When K4U3ZrS8 (space group R-3m) is calculated with r2SCAN+rVV10, the mean Bader basin volume V_Bader of K is 20.4 Å^3, the mean Bader basin volume V_Bader of U is 21.2 Å^3, the mean Bader basin volume V_Bader of Zr is 14.5 Å^3 and the mean Bader basin volume V_Bader of S is 30.8 Å^3.